Calculated properties

Q: What does DFT-r2SCAN give for an O atom (bonded to 3 Ga; to 2 Ga and 1 Zn without the defect; 1.46 Å from the defect) at an O vacancy (charge +2; the missing O was bonded to 3 Ga; nearest metals Ga at 1.6 Å, Ga at 2.1 Å, Ga at 2.7 Å, Ga at 2.7 Å and In at 3.2 Å) in amorphous phase of InGaZnO4 (3 K/ps quench) (remark: such values missed their lab check; a learned potential made the glass; includes a lasting rearrangement of the glass)?
A: The ¹⁷O C_Q is 5.39 MHz and the η_Q is 0.43.